Computed values

Formula & Case & Theory & Remark & lg(k$_{fwd}$/s⁻¹) at 200 °C & lg(k$_{fwd}$/s⁻¹) at 300 °C & lg(k$_{fwd}$/s⁻¹) at 400 °C & log10 of the reverse rate constant in s⁻¹ at 300 °C, per site at unit coverages & Common logarithm of the reaction probability per surface collision from the gas phase at 300 °C, layer blocking not included \\
\hline
HCOOH(ads) → CHOH(ads) + O(ads) on Rh(211) at a Cl precoverage of 5.6 nm⁻² & surface cell area 1.07 nm² & harmonic transition-state theory on r²SCAN+rVV10//rev-vdW-DF2 & the same calculation in rev-vdW-DF2 missed its lab check on clean surfaces' barriers; the barrier may be too high, as the path starts above the reactants' lowest state; the slab's lower magnetic state isn't used & -4.8 & -1.9 & 0.2 & 4.1 & -12.2 \\